r²SCAN+rVV10 run on single In atom adsorbed on clean InP(110) finished: nearest-neighbour distance to P at the preferred adsorption site = 2.98 angstrom, zad − z_top(clean) at the lowest-energy site = 1.36 angstrom, atoms-in-molecules (AIM) charge at the lowest-energy site = 0.42 e, size of the adatom's Hirshfeld spin moment at its lowest-energy binding site = 0.37 Bohr magnetons
optB88-vdW//rev-vdW-DF2 run on CHCC(C)CC(ads) → CCCC(ads) + CHC(ads) on Ru(10-11) (remark: the same calculation in rev-vdW-DF2 missed its lab check) finished: intrinsic activation energy of the surface step, from the adsorbed reactant = 0.98 eV
TASK on r²SCAN geometries run on Si3Ge (P-4m2) with As on 1.56% of the Ge sites (1.9×10²⁰ cm⁻³), ordered alloy, periodic array of neutral dopants, at the undoped r2SCAN lattice, no spin-orbit coupling (remark: the same calculation in HSE06 missed its lab check) finished: Drude effective mass in the c direction of the dopant-free host with the same number of electrons in rigid bands = 0.290 mₑ, optical effective mass for E ⊥ c (pure host, rigid bands, equal electron count) = 0.611 mₑ
RPBE run on single C atom adsorbed on clean TaC(100) (remark: the same calculation in r2SCAN+rVV10 missed its lab check on barriers) finished: Ea for hopping along the fast-diffusion direction = 0.944 eV
PBEsol on r²SCAN geometries run on WN [Pm-3m], Cu migration by the interstitial mechanism (remark: not checked against measurements; a lower path may be missing) finished: Em (3D) = 4.16 eV, dissolution energy of Cu at the rate-limiting saddle point (reference: bulk copper) = 6.55 eV
r²SCAN with HSE06 band edges run on cubic ZnSe, substitutional Si impurity at the Zn site (remark: a charge may not be stable) finished: ZPL energy for hole capture by the +1 charge state = 1.68 eV, structural relaxation energy after a defect of charge +1 captures a hole = 0.66 eV, average vibrational quantum for hole capture by a center of charge +1 = 22 meV, Huang–Rhys factor (lower bound) for hole capture in the +1 charge state = 29.8, classical hole capture barrier from the configuration coordinate diagram (initial charge +1) = 0.40 eV, emission linewidth at 300 K for hole capture by the +1 charge state = 0.45 eV
r²SCAN+rVV10 run on fluorinated monoclinic HfO2(001), with 7.6 bridging F per nm², etch step HCl(g) → Cl (on 1 Hf) + H (on 1 O) (HCl splitting its H-Cl bond, starting over Hf and O), 1.06 nm² supercell (remark: the surface is metastable, as it has a lower form) finished: reaction ZPE change, ΔZPE_rxn (product minus separated reactants) = 0.14 eV
rev-vdW-DF2 run on SiO2 (amorphous, surface OH: 4.1 nm⁻²), band of the C-H stretch of CH bonded to two C (5 modes per cell) at the reacting site after the step O-H* + SiPh(OMe)3 → O-SiPh(OMe)2* + MeOH, 1.5 nm² surface cell (remark: such values missed their lab check in r2SCAN+rVV10; one small patch, and a learned potential made the glass; the product may have lower forms) finished: intensity-weighted centroid of the harmonic frequencies = 3075 cm-1
r²SCAN+rVV10 run on polar Pca2_1 Hf0.5Zr0.5O2(001) slab between the (110) faces of two molybdenum electrodes shorted together, 8 cation planes thick, ordered alloy, bcc Mo strained to fit the film, abrupt single-domain model, polarization counted from cubic fluorite, with 1/2 O added for each outermost cation at its top interface, polarized away from the top interface, planes counted from the interface that the polarization points away from (remark: not checked against measurements) finished: PDOS of cation plane 7 at the Fermi level = 0.0088 per eV per cation, PDOS of cation plane 8 at the Fermi level = 0.17 per eV per cation
rev-vdW-DF2 run on clean GaN(10-10) surface with an adsorbed Ta_4 cluster, lowest-lying isomer found, unreacted with the support (remark: the same calculation in r2SCAN+rVV10 missed its lab check; rests on an intact structure that is metastable against reacting with the surface; the flat form isn't level) finished: energy gain per atom on clustering of isolated adatoms (positive if clustering is favorable) = 0.26 eV, energy cost of splitting off one atom as an isolated adatom = 1.09 eV, energy per atom above the bulk-metal reference = 1.72 eV, cohesive energy per atom of the adsorbed cluster, including its bonding to the surface, vs. free atoms (positive = bound) = 6.54 eV, binding energy relative to separate adsorbed clusters of 2 and 2 atoms (positive if bound) = 2.53 eV
LAK on r²SCAN geometries run on amorphous In-Ga-Zn-O (In:Ga:Zn = 3:1:2), O atom (bonded to 4 In; 2.29 Å from the defect) at an O vacancy (charge +2; the missing O was bonded to 3 In and 1 Zn; nearest metals Zn at 1.9 Å, In at 2.3 Å, In at 2.4 Å, In at 2.6 Å and In at 3.4 Å) (remark: such values missed their lab check; a learned potential made the glass; includes a lasting rearrangement of the glass) finished: ¹⁷O NMR quadrupolar coupling parameter C_Q = 0.86 MHz
r²SCAN with spin–orbit coupling + Boltzmann transport with a constant mean free path run on BaGe [Cmcm], r2SCAN-optimized geometry with lattice parameters c < a < b (remark: not checked against measurements) finished: transverse ordinary magnetoresistance Δρ/ρ0 (three-axis mean, B × mean free path = 100 T·nm) = 2.7 %, transverse ordinary magnetoresistance Δρ/ρ0 (three-axis mean, B × mean free path = 1000 T·nm) = 140 %, orbital contribution to the longitudinal magnetoresistance at Bλ = 100 T nm, averaged over x, y and z = 0.25 %, orbital contribution to the longitudinal magnetoresistance at Bλ = 1000 T nm, averaged over x, y and z = 4.2 %
DD-RSH-CAM run on InAl7N8 [Cm], interstitial Mo, an ordered alloy (remark: a lower state may be missing; less sure for a partly filled d or f shell; this method missed its lab check) finished: transition level ε(4+/3+) measured from the VBM = 0.90 eV, transition level ε(4+/3+) measured down from the CBM = 4.33 eV, transition level ε(3+/2+) measured from the VBM = 2.33 eV, transition level ε(3+/2+) measured down from the CBM = 2.89 eV, transition level ε(2+/+) measured from the VBM = 3.24 eV, transition level ε(2+/+) measured down from the CBM = 1.99 eV
DD-RSH-CAM run on ordered Ge0.25Si0.75 [P-4m2], substitutional Bi impurity at the Ge site, chemically ordered alloy (remark: a further charge may be stable; this method missed its lab check) finished: most positive stable charge = 1 e, q_min (lowest stable charge state) = 0.00 e
r²SCAN with spin–orbit coupling run on ZrRhSn [P-62c], r2SCAN-optimized geometry finished: a-axis ρ₀λ figure of merit in the constant-mean-free-path approximation = 99.6 ×10⁻¹⁶ Ω m², ρλ along the c axis at constant λ = 15.5 ×10⁻¹⁶ Ω m², resistivity times electron mean free path (same λ for all states, from the directional mean of the conductivity) = 35.4 ×10⁻¹⁶ Ω m²
PW6B95-D3(BJ)//ωB97X-D3(BJ) run on the gas-phase insertion RhCl(PF3)2 + SiH2 → Rh(SiH2Cl)(PF3)2 (remark: the same calculation in ωB97M-V missed its lab check on activation energies) finished: enthalpy of the singlet transition state relative to the separated reactants at 298 K = -206.4 kJ/mol
HSE06 on r²SCAN geometries run on amorphous In-Ga-Zn oxide (In:Ga:Zn = 1:1:2), O atom (neighbours Ga at 1.87 Å (which has 4 O), Zn at 1.95 Å (4 O), Zn at 2.06 Å (4 O), Zn at 2.31 Å (4 O); 2.41 Å from the defect) at interstitial H (charge 0; as H on metal; nearest metals Zn at 1.7 Å, In at 2.2 Å, Zn at 2.4 Å, Zn at 2.6 Å and Zn at 3.2 Å) (remark: a learned potential made the glass; the structure isn't a minimum in HSE06; this form is never the stable one in HSE06) finished: ¹⁷O a_iso = -45.9 MHz, ¹⁷O hyperfine principal value (smallest in magnitude) = -23.9 MHz, ¹⁷O hyperfine principal value (intermediate in magnitude) = -24.1 MHz, ¹⁷O hyperfine principal value (largest in magnitude) = -89.8 MHz
HSE06 on r²SCAN geometries run on amorphous In-Ga-Zn-O (In:Ga:Zn = 2:1:2), Ga atom (bonded to 4 O at 1.84 to 1.88 Å), quenched structure 4, no defects (remark: such values missed their lab check; a learned potential made the glass) finished: C_Q(⁷¹Ga) = 24.9 MHz
transition-state theory on r²SCAN+rVV10 run on glassy phosphosilicate network of composition Si32P4O74 with 0.125 P atoms per Si, reaction P=O + NH3 → P(NH2)-OH of one molecule with one P=O bond, for one 1.46 Å bond taken as typical, with the attacked P fourfold coordinated by O at 1.46, 1.55, 1.57 and 1.57 Å and the doubly bonded O 1-fold coordinated by P (remark: not checked against measurements; the glass is a bond-switching model; other bonds change too; may be several orders of magnitude too high; includes the molecule's move from another atom, where it may react more easily; no tunnelling or back reaction) finished: log10 of the first-order rate constant in s⁻¹ at 25 °C for a molecule adjacent to the bond = -19.0
LAK on r²SCAN geometries run on gallium zinc oxide (amorphous, 1 Ga per 5 Zn), O atom (bonded to 1 Ga and 2 Zn; 2.60 Å from the defect) at an O vacancy holding two H (charge +2; as one H on metal and a hydroxyl; the missing O was bonded to 4 Zn; nearest metals Zn at 2.1 Å, Zn at 2.2 Å, Zn at 2.3 Å, Zn at 2.8 Å and Zn at 3.7 Å) (remark: such values missed their lab check; a learned potential made the glass) finished: ¹⁷O NMR quadrupolar coupling parameter C_Q = 3.99 MHz
PBE0-D3(BJ)//ωB97X-D3(BJ) run on gas-phase dissociative ionization e⁻ + Sb(OEt)3 → Sb(OEt)2 + OEt⁺ (rearranged) + 2 e⁻ (remark: not checked against measurements) finished: thermochemical threshold Eth(0 K) = 9.44 eV
hybrid DFT (HSE06) run on 4H-SiC, B–O complex (B_Si–O_i), 4H polytype, charge 0, spin 1/2, on the hexagonal site of Si, about C1 symmetry, nucleus: C with 1 O at 1.44 Å and 3 Si at 1.86 to 1.88 Å, 3.62 Å from the atom with the most spin finished: A(¹³C) principal value (smallest in magnitude) = 7.68 MHz, ¹³C hyperfine tensor eigenvalue with the second-largest absolute value = 8.27 MHz, ¹³C hyperfine principal value Azz (largest in magnitude) = 18.3 MHz, core contribution to A_iso(¹³C) = -2.82 MHz
B2GP-PLYP-D3(BJ)//ωB97X-D3(BJ) run on gaseous MnO(OH)2⁺, triplet, cation of: dihydroxooxomanganese (remark: the singlet is spin-contaminated, so the true gap is probably about twice this; a ground state's spin is unsure) finished: singlet energy relative to the triplet (without ZPE) = -1.58 eV
HISS + transition-state theory with r²SCAN prefactors run on interstitial H in amorphous InGaZnO4 (cooled at 3 K/ps), 168-atom sample no. 3 (remark: a learned potential made the glass; the activation energy is too high, to judge by measurements) finished: Ea from an Arrhenius fit of the defect diffusivity over 100–400 °C, charge state +1 = 1.16 eV, log10 of the Arrhenius prefactor of the diffusivity in cm²/s for charge +1 between 100 and 400 °C = -1.9